First-principles data

Compound, Theory, V/N [Å³/atom]
half-Heusler yttrium palladium bismuthide, PET-OMat-S (machine-learned potential), 25.5